Si: silicon with 2 B and 1 N added, and 2 Si removed, in charge state −1, structure c48f7f by PBEsol → E_rel (start = 0) -0.46 eV